Relaxed structures from a DFT study of a free-standing (111) film of 5 cation layers cut from cubic (Fm-3m) ZrO2; with 4 H2O taken up on each face per 45 Å² cell

They can include metastable forms, forms that only their symmetry keeps from distorting, and reference structures, such as a clean host or a free molecule. Many lattices were held, and may come from another functional. Learned potentials proposed many of the starting structures, and made any amorphous part.

A film (16 H, 48 O and 20 Zr atoms), relaxed in r2SCAN+rVV10:
84
Lattice="7.1838 0 0 3.5919 6.2214 0 0 0 31.9" pbc="T T F"
H 5.388 4.756 6.998
H 8.98 4.756 6.997
H 0.757 0.592 7.477
H 2.838 0.593 7.476
H 4.349 0.592 7.477
H 6.43 0.594 7.476
O 3.594 1.219 7.576
O 7.186 1.219 7.576
O 5.389 5.438 7.673
O 8.981 5.438 7.673
H 3.593 3.439 7.915
H 7.185 3.439 7.915
O 3.593 3.632 8.858
O 7.185 3.632 8.858
O 1.798 0.961 9.554
O 5.39 0.962 9.554
Zr 5.39 5.018 9.753
Zr 8.982 5.018 9.752
Zr 3.594 1.78 9.994
Zr 7.186 1.78 9.994
O 3.594 5.696 10.477
O 7.186 5.696 10.477
O 5.389 3.204 10.78
O 8.981 3.204 10.78
O 3.593 1.706 12.017
O 7.185 1.706 12.017
O 5.39 5.274 12.378
O 8.981 5.274 12.378
Zr 1.798 3.047 12.858
Zr 5.39 3.047 12.858
Zr 3.594 6.073 12.996
Zr 7.185 6.073 12.996
O 3.593 3.833 13.515
O 7.185 3.833 13.515
O 1.797 1.198 13.838
O 5.389 1.198 13.838
O 3.593 5.967 15.042
O 7.185 5.967 15.042
O 5.389 3.312 15.363
O 8.981 3.312 15.363
Zr 1.797 1.072 15.89
Zr 5.389 1.072 15.89
Zr 3.593 4.115 16.01
Zr 7.185 4.115 16.01
O 3.593 1.875 16.537
O 7.185 1.875 16.537
O 5.388 5.441 16.858
O 8.98 5.441 16.858
O 3.593 3.989 18.062
O 7.185 3.989 18.062
O 1.797 1.354 18.385
O 5.389 1.354 18.385
Zr 5.389 5.335 18.904
Zr 8.981 5.335 18.904
Zr 3.593 2.14 19.042
Zr 7.185 2.14 19.042
O 3.593 6.134 19.522
O 7.185 6.134 19.522
O 5.389 3.482 19.883
O 8.981 3.482 19.883
O 3.594 1.984 21.12
O 7.186 1.984 21.12
O 5.388 5.713 21.424
O 8.98 5.713 21.424
Zr 5.388 3.408 21.906
Zr 8.98 3.408 21.906
Zr 3.592 0.17 22.148
Zr 7.184 0.17 22.148
O 3.592 4.226 22.346
O 7.184 4.226 22.346
O 1.797 1.556 23.042
O 5.389 1.556 23.042
H 1.798 1.749 23.985
H 5.39 1.749 23.984
O 3.593 5.972 24.227
O 7.185 5.972 24.227
O 5.388 3.969 24.324
O 8.979 3.969 24.324
H 4.633 4.596 24.423
H 6.144 4.594 24.424
H 8.225 4.597 24.423
H 9.735 4.594 24.424
H 3.595 0.432 24.902
H 7.187 0.432 24.903
